First-principles data

| compound | space group | system | functional | remark | equilibrium activation energy Q for diffusion via Os vacancies in the Os-rich limit, measured from its lowest-energy site [eV] | activation energy for Al-vacancy-mediated diffusion at equilibrium under Os-rich conditions, referenced to the most stable site [eV] | activation energy for Os-vacancy-mediated diffusion at equilibrium under Al-rich conditions, referenced to the most stable site [eV] | equilibrium activation energy Q for diffusion via Al vacancies in the Al-rich limit, measured from its lowest-energy site [eV] |
|---|---|---|---|---|---|---|---|---|
| OsAl | Pm-3m | Ru dissolved, chemical potentials bounded by the elemental phases or spontaneous vacancy formation, competing compounds not considered | r²SCAN | this method missed its lab check; this route is in doubt | 4.25 | 7.55 | 3.37 | 10.20 |